When an O atom (neighbours Ga at 1.93 Å (which has 4 O), In at 2.16 Å (5 O), In at 2.17 Å (6 O), In at 2.34 Å (6 O); 2.5 Å from the defect) at an O vacancy (charge 0; the missing O was bonded to 3 In and 1 Ga; nearest metals In at 1.8 Å, In at 2.0 Å, In at 2.2 Å, Ga at 2.4 Å and Ga at 3.3 Å) in amorphous InGaZnO4 is calculated with r2SCAN ΔSCF (remark: not checked against measurements; a learned potential made the glass), the core-level O 1s binding-energy shift (relative to its element's mean in the defect-free film) is 0.10 eV.